Computed values

Crystal; Space group; Method; Mean distance from the Sr site to its 6 nearest neighbours [Å]
SrThBr6; C2/m; r2SCAN+D3(BJ); 3.045
SrNbP2O8; C2/m; DFT (r2SCAN); 2.606
ordered SrS0.8Se0.2; C2/m; DFT-PBEsol; 3.008